DFT results

1. ordered Hf0.25Ti0.75Si (Pmmm, #47): r2SCAN longest Si bond length in the first coordination shell 2.919 Å
2. lead(II) carbonate (PbCO3) (Pmmn, #59): HSE06 threshold energy for strong absorption (10 per micrometer) 5.381 eV, reflectance (589 nm) 12.02 %, 589 nm refractive index 2.061, k at 589 nm 0.000, 193 nm refractive index 2.760, k at 193 nm 0.772 [experiment: PbCO3 (cerussite, Pnma): refractive index = 2.08 (at 589 nm, single value)]
3. YAgAl (Imm2, #44): PET-OMat-S (machine-learned potential) E_f -0.46 eV atom⁻¹
4. TiRh4Zn2Ge (P4/mmm, #123), P4/mmm-type order, 67% pairs of dissimilar atoms: HISS (remark: doubtful: it includes the strain energy of another functional's geometry) energy relative to the P4/mmm ordering with 100% unlike pairs 8.057 meV/atom
5. CuGa2PS2 (I-4m2): r2SCANh calculated E_g (direct) 1.467 eV
6. Zr2NbMoS8 (Imm2, #44): r2SCAN+D3(BJ)-ATM average volume per atom 20.8 A^3/atom
7. Co5Pd3 (R3m), spins ferromagnetic: r2SCAN average volume per atom 12.6 A^3/atom
8. Mg2HgZn2Te5 (I-4m2, #119): PET-OMat-S+D3(BJ) (machine-learned potential) G_H 14.73 GPa, E_VRH 39.56 GPa, second-order elastic constant C11 66.48 GPa, second-order elastic constant C12 22.83 GPa, second-order elastic constant C13 35.99 GPa, second-order elastic constant C33 54.36 GPa
9. SrPb2SnTe3S (Pm, #6): PBEsol (remark: doubtful) hole effective mass (harmonic mean over directions) 0.121 m_0
10. LaPdSb2 (P4/nmm, #129): PBEsol+SOC average DOS within approximately ±0.4 eV of the Fermi level 0.603 states/eV per atom
11. VCu3 (Fm-3m, #225): N12 (remark: without LO-TO splitting) highest-frequency Γ mode without LO–TO splitting 255 cm^-1
12. Ti2ZrMoSe8 (C2/m, #12), (100) biaxial strain, ε = -1.5%: r2SCAN+rVV10 longest Se bond length in the first coordination shell 2.649 Å, strain component in the direction normal to (100) 0.968 %